Q: What does DD-PBE0 on HSE06 geometries give for Cl on O's site next to Nb on Zr's site in monoclinic ZrO2 (P21/c) (charge -1, spin 1/2, on the O site with 3 Zr at a mean 2.09 Å, about C1 symmetry, nucleus: O with 3 Zr at 2.05 to 2.16 Å, 3.42 Å from the atom with the most spin)?
A: The a_iso(¹⁷O) is -4.25 MHz, the uniaxial hyperfine constant b of the oxygen-17 nucleus (A∥ = a + 2b) is -1.79 MHz, the nuclear quadrupole coupling constant of ¹⁷O is -0.58 MHz and the integrated spin magnetization in the atom's Voronoi volume is 0.018 electrons.

Q: What does DD-PBE0 on HSE06 geometries give for La on Al's site next to Y on Al's site in alpha-Al2O3 (R-3c) (charge +1, spin 1/2, about C1 symmetry, nucleus: O with 2 Al at 1.88 to 1.95 Å, 1 O at 2.12 Å, 1 La at 2.20 Å and 1 Y at 2.26 Å, 2.12 Å from the atom with the most spin)?
A: The a_iso(¹⁷O) is -82.4 MHz, the uniaxial hyperfine constant b of the oxygen-17 nucleus (A∥ = a + 2b) is -71.6 MHz, the nuclear quadrupole coupling constant of ¹⁷O is -6.94 MHz and the integrated spin magnetization in the atom's Voronoi volume is 0.421 electrons.

Q: What does DD-PBE0 on HSE06 geometries give for a substitutional zirconium impurity at the hafnium site in o-hafnium oxide (Pca2₁) (charge -1, spin 1/2, about C1 symmetry, nucleus: O with 2 Hf at 2.02 to 2.07 Å and 1 Zr at 2.16 Å, 2.16 Å from the atom with the most spin) (remark: the electron may be partly the host's own)?
A: The a_iso(¹⁷O) is 3.86 MHz, the uniaxial hyperfine constant b of the oxygen-17 nucleus (A∥ = a + 2b) is -1.80 MHz, the nuclear quadrupole coupling constant of ¹⁷O is 1.39 MHz and the integrated spin magnetization in the atom's Voronoi volume is 0.037 electrons.

Q: What does r²SCAN on HSE06 geometries give for a complex of a substitutional silicon impurity at the hafnium site and a substitutional carbon impurity at the oxygen site in HZO (Pc) (polar orthorhombic phase, Hf and Zr in alternate (001) planes, charge +1, spin 1/2, on the O site with 2 Hf and 1 Zr at a mean 2.11 Å, about C1 symmetry, nucleus: O with 2 Zr at 2.02 to 2.16 Å and 1 Hf at 2.08 Å, 2.78 Å from the atom with the most spin) (remark: in a test radical the isotropic part was over 25% off the all-electron value)?
A: The a_iso(¹⁷O) is -10.4 MHz and the uniaxial hyperfine constant b of the oxygen-17 nucleus (A∥ = a + 2b) is -3.98 MHz.